Computed values

| crystal | symmetry | theory | result |
|---|---|---|---|
| SrCa₃TeS₃ | Amm2 | GGA-PBEsol | ⟨ε<sub>∞</sub>⟩ 5.635; orientationally averaged refractive index in the long-wavelength limit 2.374 |
| HgMgTe<sub>2</sub> | P3m1, #156 | GGA-PBEsol | lowest optical phonon frequency at Γ (imaginary shown as negative) 25.61 1/cm; lattice thermal conductivity (κ<sub>xx</sub> + κ<sub>yy</sub> + κ<sub>zz</sub>)/3 at room temperature 2.014 W/(m K); lattice thermal conductivity perpendicular to the c axis at room temperature 2.166 W/(m K); c-axis lattice thermal conductivity at room temperature 1.710 W/(m K); κ<sub>l</sub>,avg (300 K, no isotope scattering) 2.027 W/(m K) |